DFT results

compound	symmetry	functional	result
CeAu4Si2	Cmmm	DFT (r2SCAN)	N(EF) 0.34 per eV per atom
Ca₅Mg₆	#12	DFT (r2SCAN)	avg. Bader charge (Ca) 1.17 e; avg. Bader charge (Mg) -0.97 e
HoRu2Si2	I4/mmm	DFT (r2SCAN)	maximum ρλ over the transport axes 16.0 ×10⁻¹⁶ Ω m²
Cs₂BaUSe₄	#10	r2SCAN+rVV10	me* at 5° from a 1.9 m0; electron effective mass along the b axis 2.0 m0; electron effective mass in a direction tilted 5 degrees from the perpendicular to the ab plane 34 m0
TlAuUS3	Cmcm	r2SCAN+rVV10	volume per atom 24.8 Å³ per atom
RbIn3Br4	Cmmm	r2SCAN+rVV10	me* (DOS) 0.58 m0; effective density of states in the conduction band at 300 K 1.1e+19 cm⁻³; energy offset of the second conduction band from the first 0.27 eV; hole effective mass 0.32 m0; hole density-of-states effective mass 0.46 m0; VB effective density of states at 300 K 7.9e+18 cm⁻³
LiMgIrO₄	#74	DFT (r2SCAN)	bulk modulus divided by modulus of rigidity 1.82; longitudinal acoustic velocity 5.39 km s⁻¹; shear wave velocity 3.04 km s⁻¹; vm 3.38 km s⁻¹; θ_Debye 453 K; lower limit of lattice thermal conductivity 1.3 W/m·K
AgPt₂S₄	#10	hybrid DFT (HSE06)	calculated minimum direct energy gap 1.59 eV; calculated E_gap with SO coupling 1.12 eV; calculated spin-orbit-corrected direct band-gap energy 1.59 eV
K₇SrY₂B₁₅O₃₀	#155	DFT (r2SCAN)	average Bader volume per K atom 20.8 Å3; average Bader volume per Sr atom 18.7 Å3; average Bader volume per Y atom 12.8 Å3; average Bader volume per B atom 1.6 Å3; average Bader volume per O atom 17.4 Å3
Y4GeBiTe2	P2/m	r2SCAN+rVV10	hyperbolic bandwidth 0.00 eV; average interband ε₂ between 800 and 2500 nm 2.1
YAg2InS4	Imma	DFT (r2SCAN)	avg. Bader charge (Ag) 0.51 e; avg. Bader charge (Y) 2.04 e; avg. Bader charge (In) 1.40 e; avg. Bader charge (S) -1.12 e
Zn3Al2Se6	R3	DFT (r2SCAN)	band gap pressure coefficient 100 meV/GPa; calculated band gap volume deformation potential -4.60 eV; calculated derivative of the smallest direct gap with respect to ln V -4.68 eV; bulk modulus B 46.0 GPa
O (oxygen)	#136	hybrid DFT (HSE06)	calculated band-gap energy 4.45 eV
BaRh₂IrGa₄	#166	DFT (r2SCAN)	position of the reflectivity dip 400 nm; reflectance at the dip minimum 40 %
Sr₄F₉	#139	DFT (r2SCAN)	average Bader volume per Sr atom 16.0 Å3; average Bader volume per F atom 14.6 Å3
(VO)2P2O7	Pbcn	r2SCAN+U	conduction-band effective mass along c 1.0 m0
Mg(H2PO2)2·6H2O	P42/nmc	r2SCAN with spin–orbit coupling	Eg (r2SCAN+SOC) 6.18 eV
ScRu₅Ga₄	#123	DFT (r2SCAN)	Sc 3d projected DOS at the Fermi level (states/eV per Sc atom) 0.31; Ru 4d projected DOS at the Fermi level (states/eV per Ru atom) 1.51; Ga 4s projected DOS at the Fermi level (states/eV per Ga atom) 0.014; Ga 4p projected DOS at the Fermi level (states/eV per Ga atom) 0.16
YBiOSe2	P4/nmm	r2SCAN+rVV10	principal component of the electric field gradient at the yttrium site 9.17 ×10²¹ V/m²; electric field gradient asymmetry η at the yttrium nucleus 0.00; principal component of the electric field gradient at the bismuth site -33.4 ×10²¹ V/m²; electric field gradient asymmetry η at the bismuth nucleus 0.00; magnitude of CQ(Bi) 341 MHz; highest ν_NQR(Bi) 56.8 MHz
BaSrCa₂Cl₈	#10	r2SCAN+rVV10	convex hull distance ΔE_hull 77 meV per atom; energy of cohesion 4.41 eV/atom; crystal density 2.66 g cm⁻³
TlTmGeCl₆	#149	r2SCAN+rVV10	Tm–Cl nearest-neighbor distance 2.60 Å; Ge–Cl nearest-neighbor distance 2.66 Å; Tl–Cl nearest-neighbor distance 3.15 Å
Cs₄HoY₃Se₈	#166	r2SCAN+rVV10	convex hull distance ΔE_hull 1 meV per atom; crystal density 5.20 g cm⁻³
AgRhF₆	#14	DFT (r2SCAN)	spin splitting between the valence band edges 0.32 eV; energy of the other spin channel's band edge above the conduction band minimum 2.05 eV
V₃Fe₄Al	#47	DFT (r2SCAN)	position of the reflectivity dip 520 nm; reflectance at the dip minimum 47 %